First-principles data

Crystal & Symmetry & System & Functional & Remark & Result \\
\hline
tetragonal LaPd₅Ag₂ & I4/mmm, #139 & (100) surface, 6.2 Å thick & hybrid DFT (HSE06) & doubtful & work function 3.91 eV \\
Sc3RuAg2 & P4/mmm & (110) surface, 6.9 Å film & DFT (r2SCAN) & - & density of states within about 0.2 eV of the Fermi level 0.805 states/eV per atom \\
MgY3O & C2/m & B substituting for O, 1 in 7 & DFT (r2SCAN) & - & lattice constant a 6.906 Å; lattice constant b 6.907 Å; lattice constant c 4.883 Å; mean distance from the doped site to its 6 nearest neighbours 2.479 Å; change in volume per atom 3.030 % \\
orthorhombic Zr₂Co₂Al & Immm, #71 & (010) surface, 15.6 Å thick & HISS & - & density of states within about 0.2 eV of the Fermi level 0.447 states/eV per atom \\
cubic Cs₂KNiF₆ & Fm-3m, #225 & (110) surface, 6.3 Å thick & hybrid DFT (HSE06) & - & ionization potential 7.11 eV \\
orthorhombic InGaAlP₃ & Cmc2₁, #36 & (110) surface, 7.7 Å thick & DFT (PBEsol) & - & surface energy 0.74 J/m² \\
Mo₃S₅Te & - & I dopant on a S site (I_S) (site 3 of 5) in a sheet, 1 of 15 replaced & HSEsol & doubtful & electron affinity 3.88 eV \\
orthorhombic Ba₂YPd₃Sb₄ & C222, #21 & Li dopant on a Pd site (Li_Pd) (4-fold site), 1 of 9 replaced & DFT (r2SCAN) & - & lattice constant a 6.768 Å; lattice constant b 6.752 Å; lattice constant c 11.84 Å; mean distance from the doped site to its 4 nearest neighbours 3.002 Å; change in volume per atom 1.402 % \\